Computed values

compound  symmetry  case  lab value  functional  remark  calculated band gap [eV]
AuAsS2  Pm  on the lattice of AuPS2  -  HSE06+D3  -  1.06
O1 Sr1  P63/mmc, #194  -  O1 Sr1 (Fm-3m): band gap = 6.0 eV  HSE06  -  3.93
As1 B3 P4 Sb2  R3m, #160  -  -  r²SCAN  -  0.00
Cu2 Mg1 O2 S2 Sr2  I4/mmm, #139  -  -  PBEsol  -  1.58
GeSiC2  P-4m2  +2.4% biaxial strain in the (001) plane, other dimensions held  -  HSE06  -  2.46
C3 Si1 Sn2  Imm2, #44  -  -  HSE06  -  1.92
SrTaPt  P4/nmm  -  -  HSE06  -  0.00
Mg3Zr2  R-3m  +3% biaxial strain in the (0001) plane  -  HSE06  -  0.00
S7 Se1 Sn3 Zr1  P3m1, #156  -  -  DD-RSH-CAM  -  1.72
Li1 Na1 Te1  P-62m, #189  -  -  DD-RSH-CAM  -  3.51
Nb1 P2  C2/m, #12  +1.2% uniaxial strain along [010]  -  HSE06  -  0.00
A15 V3Sn  -  +1% biaxial strain in the (001) plane  unstrained V3Sn (A15, Pm-3n): band gap = 0 eV (a metal, no gap)  HSE12  -  0.00
Mg2CdTe2Se  Cmc21  -  -  WC  -  1.82
CsInH4  F-43m  -  -  HSE06  -  5.36
C6 Ta1 Ti5  P-3m1, #164  -  -  HSEsol  -  0.00
Cl1 Cs5 F4  C2/m, #12  +1.12% shear strain between [100] and [010]  -  HSE06  -  6.54
K1 O2 Sc1  P63/mmc, #194  on the lattice of RbScO2  -  r²SCAN  -  4.18
Lu1 Ru1 Zn2  I4/mmm, #139  -  -  HSE06  -  0.00
Cs2 Se4 Sr1 Zn2  C2/m, #12  -  -  GW (G0W0@r2SCAN)  -  3.35
Au1 Sr2  Fm-3m, #225  -  -  HSE06  -  0.00
Cu4 La1 Zn2  I4/mmm, #139  -  -  AM05  -  0.00
In7AlAs8  R3m  -  -  HSE06  -  0.57
Pb6 Se7 Sn1  R-3m, #166  -  -  HSE06  -  0.58
Ca3Ga3Si2TaO14  P321  -  -  r2SCAN+rVV10  -  4.71
Br3 Cl2 Cs2 I1 Sn2  Amm2, #38  -  -  HSE06  -  1.38
Fe3S4  Fd-3m  -  -  LDA  doubtful  0.00
SnGe3O4  P1  -  -  TASK  -  2.74
Mg2 O4 Si1  Fd-3m, #227  +1.5% uniaxial strain along [111]  unstrained Mg2 O4 Si1 (forsterite, Pnma): band gap = 8.7 eV (300 K, normal-incidence specular reflectance)  HSE06  -  6.86
TiTaW2Mo4  P4/mmm  -  -  HISS  -  0.00
As2 Br1 Ca4 I1  R-3m, #166  -  -  HSE06  -  2.23
FeSi-type PdGa  -  on the lattice of PdAl  -  PBEsol  -  0.00
Ge1 Si3 Ti3 W1  Pm, #6  -  -  LDA  -  0.00